{"compound": "Pd5PbP", "space_group": "P4/mmm", "method": "HSE06 hybrid DFT", "theoretical electronic band gap [eV]": 0.00}
{"compound": "SrIn2O4", "space_group": "Ama2", "system": "(001) plane strained biaxially by -0.75%", "measured": "unstrained SrIn2O4 (tunnel structure, Pnma): band gap = 3.6 eV", "method": "HSE06 hybrid DFT", "theoretical electronic band gap [eV]": 2.79}
{"compound": "ordered Zr0.5Hf0.5WC2", "space_group": "C2/m", "method": "vdW-DF2", "theoretical electronic band gap [eV]": 0.00}
{"compound": "ZrPdCuTl", "space_group": "F-43m", "system": "on the lattice of ZrPdAuTl", "method": "DFT (PBEsol)", "theoretical electronic band gap [eV]": 0.00}
{"compound": "LiZn2ScO4", "space_group": "I-42m", "method": "M05", "theoretical electronic band gap [eV]": 5.53}
{"compound": "Mn2RhN", "space_group": "P-6m2", "method": "HSE06 hybrid DFT", "theoretical electronic band gap [eV]": 0.00}
{"compound": "Cs3ReO4", "space_group": "Imm2", "method": "r2SCAN meta-GGA", "theoretical electronic band gap [eV]": 2.07}
{"compound": "GdPd2Si2", "space_group": "I4/mmm", "system": "-4.5% [001] uniaxial strain", "method": "HSE06 hybrid DFT", "theoretical electronic band gap [eV]": 0.00}
{"compound": "V4Co5Sb5", "space_group": "I-4", "method": "HSE06 hybrid DFT", "theoretical electronic band gap [eV]": 1.34}
{"compound": "Pb3ZrTi2O9", "space_group": "Pm", "method": "B3LYP", "theoretical electronic band gap [eV]": 3.67}
{"compound": "ScMnAu2", "space_group": "P4/mmm", "method": "DFT-LDA", "remark": "not the ground state", "theoretical electronic band gap [eV]": 0.00}
{"compound": "ε-NbN", "system": "at 6 gigapascals", "measured": "NbN (δ, cubic, Fm-3m) at ambient pressure: band gap = 0 eV (a metal, no gap)", "method": "r2SCAN meta-GGA", "theoretical electronic band gap [eV]": 0.00}
{"compound": "ZrRhPdCu", "space_group": "Pmmm", "method": "HSE06 hybrid DFT", "theoretical electronic band gap [eV]": 0.00}
{"compound": "TiNbSn2As2", "space_group": "P4mm", "system": "(001) plane strained biaxially by +3%", "method": "BEEF-vdW", "theoretical electronic band gap [eV]": 0.00}
{"compound": "RbInS2", "space_group": "R-3m", "method": "HSE06 hybrid DFT", "theoretical electronic band gap [eV]": 2.94}
{"compound": "Mg2LaBiO6", "space_group": "R3", "system": "R3 chemical order, 62% hetero-pairs", "method": "HSE12s", "theoretical electronic band gap [eV]": 1.78}
{"compound": "Ti2BiSb3", "space_group": "Fmm2", "system": "ε_biax = +1% in the (001) plane, all other strains zero", "method": "HSE06 hybrid DFT", "theoretical electronic band gap [eV]": 0.00}
{"compound": "C14H18Ag2Cl4N2", "space_group": "C2/m", "system": "(001) plane strained biaxially by +3%", "method": "HISS", "theoretical electronic band gap [eV]": 1.85}
{"compound": "ScN", "space_group": "P42/mnm", "system": "on the lattice of GaN", "measured": "unstrained ScN (Fm-3m): band gap = 0.9 eV", "method": "HSE06 hybrid DFT", "theoretical electronic band gap [eV]": 2.79}
{"compound": "WTi2IrO8", "space_group": "Cmm2", "method": "PBEsol+DMFT", "theoretical electronic band gap [eV]": 0.00}
{"compound": "LaAlTeSe", "space_group": "Pm", "method": "HSE06 hybrid DFT", "theoretical electronic band gap [eV]": 0.72}
{"compound": "Co2Pt2Ni7", "space_group": "C2/m", "method": "DFT (PBEsol)", "theoretical electronic band gap [eV]": 0.00}
{"compound": "PbHg4Te5", "space_group": "I-4m2", "method": "M05-2X", "remark": "doubtful", "theoretical electronic band gap [eV]": 2.43}
{"compound": "Nb2Ni", "space_group": "Fmmm", "system": "atomic ordering with Fmmm symmetry", "method": "r2SCAN meta-GGA", "theoretical electronic band gap [eV]": 0.00}